{"compound": "alpha-Al2O3", "space_group": "R-3c", "system": "C_O-C_O associate, charge state +2", "method": "r²SCAN", "remark": "such values missed their lab check", "initial-state O 1s binding-energy shift from the perfect crystal (one atom 3.4 Å from the defect's centre) [eV]": 1.10, "initial-state O 1s binding-energy shift from the perfect crystal (one atom 3.8 Å from the defect's centre) [eV]": 0.89}
{"compound": "InGaZnO4", "space_group": "P2/m", "system": "Al on Zn's site next to N on O's site, Ga and Zn ordered in rows, charge 0, on the O site with 2 Ga at 1.89 to 1.90 Å and 2 Zn at 1.99 to 2.34 Å", "method": "r²SCAN", "remark": "such values missed their lab check", "initial-state O 1s binding-energy shift from the perfect crystal (one atom 4.0 Å from the defect's centre) [eV]": -0.01, "initial-state O 1s binding-energy shift from the perfect crystal (one atom 4.4 Å from the defect's centre) [eV]": -0.10}
{"compound": "monoclinic HfO2", "space_group": "P21/c", "system": "Sn_Hf-O_i associate, charge state -2", "method": "r²SCAN", "remark": "such values missed their lab check", "initial-state O 1s binding-energy shift from the perfect crystal (one atom 3.7 Å from the defect's centre, the higher in value of 2 sorts there) [eV]": -0.33, "initial-state O 1s binding-energy shift from the perfect crystal (one atom 4.2 Å from the defect's centre) [eV]": -0.68}
{"compound": "alpha-quartz SiO2", "space_group": "P3221", "system": "point defect S_O, charge state +2", "method": "r²SCAN", "remark": "such values missed their lab check; metastable, as the same atoms form a lower defect", "initial-state O 1s binding-energy shift from the perfect crystal (one atom 3.3 Å from the defect's centre, the 3rd highest in value of 3 sorts there) [eV]": 1.39, "initial-state O 1s binding-energy shift from the perfect crystal (one atom 3.3 Å from the defect's centre, the 2nd highest in value of 3 sorts there) [eV]": 1.56, "initial-state O 1s binding-energy shift from the perfect crystal (one atom 3.3 Å from the defect's centre, the highest in value of 3 sorts there) [eV]": 2.13, "initial-state O 1s binding-energy shift from the perfect crystal (one atom 3.4 Å from the defect's centre) [eV]": 2.07}
{"compound": "bixbyite In2O3", "space_group": "Ia-3", "system": "point defect F_i, charge state -1", "method": "r²SCAN", "remark": "such values missed their lab check", "initial-state O 1s binding-energy shift from the perfect crystal (mean over 3 atoms 2.4 Å from the defect's centre) [eV]": -0.77, "initial-state O 1s binding-energy shift from the perfect crystal (mean over 3 atoms 2.6 Å from the defect's centre) [eV]": -0.49, "initial-state O 1s binding-energy shift from the perfect crystal (mean over 3 atoms 3.5 Å from the defect's centre) [eV]": -0.31}
{"compound": "ZrSiO4", "space_group": "I41/amd", "system": "interstitial H next to interstitial H, charge 0", "method": "r²SCAN", "remark": "such values missed their lab check", "initial-state O 1s binding-energy shift from the perfect crystal (mean over 2 atoms 2.1 Å from the defect's centre) [eV]": -0.33, "initial-state O 1s binding-energy shift from the perfect crystal (mean over 2 atoms 2.2 Å from the defect's centre) [eV]": 0.00, "initial-state O 1s binding-energy shift from the perfect crystal (mean over 2 atoms 2.5 Å from the defect's centre) [eV]": 0.18, "initial-state Si 2p binding-energy shift from the perfect crystal (one atom 2.5 Å from the defect's centre) [eV]": 0.04, "initial-state Si 2p binding-energy shift from the perfect crystal (mean over 2 atoms 2.9 Å from the defect's centre) [eV]": -0.09, "initial-state O 1s binding-energy shift from the perfect crystal (mean over 2 atoms 3.1 Å from the defect's centre) [eV]": 0.01}
{"compound": "HfZrO4", "space_group": "Pc", "system": "W_Hf-O_i associate, polar o-phase, (001) planes stacked Hf/Zr/Hf/Zr, q = +2, O site with 2 × d(Zr–O) of 2.04–2.16 Å and 1 × d(Hf–O) of 2.13 Å", "method": "r²SCAN", "remark": "such values missed their lab check", "initial-state O 1s binding-energy shift from the perfect crystal (one atom 0.9 Å from the defect's centre) [eV]": 3.07, "initial-state O 1s binding-energy shift from the perfect crystal (one atom 1.5 Å from the defect's centre) [eV]": 2.56, "initial-state O 1s binding-energy shift from the perfect crystal (one atom 1.8 Å from the defect's centre) [eV]": 0.75, "initial-state O 1s binding-energy shift from the perfect crystal (one atom 1.9 Å from the defect's centre) [eV]": 1.21, "initial-state O 1s binding-energy shift from the perfect crystal (one atom 2.5 Å from the defect's centre, the lower in value of 2 sorts there) [eV]": 0.77, "initial-state O 1s binding-energy shift from the perfect crystal (one atom 2.5 Å from the defect's centre, the higher in value of 2 sorts there) [eV]": 1.52}
{"compound": "wurtzite ZnO", "space_group": "P63mc", "system": "Cu on Zn's site next to interstitial Zn, charge +1", "method": "r²SCAN", "remark": "such values missed their lab check", "initial-state O 1s binding-energy shift from the perfect crystal (one atom 1.8 Å from the defect's centre) [eV]": 1.10, "initial-state O 1s binding-energy shift from the perfect crystal (mean over 2 atoms 2.3 Å from the defect's centre) [eV]": 0.55, "initial-state O 1s binding-energy shift from the perfect crystal (one atom 2.5 Å from the defect's centre) [eV]": 0.53, "initial-state O 1s binding-energy shift from the perfect crystal (one atom 3.1 Å from the defect's centre) [eV]": 0.87, "initial-state O 1s binding-energy shift from the perfect crystal (mean over 2 atoms 3.7 Å from the defect's centre) [eV]": 0.47}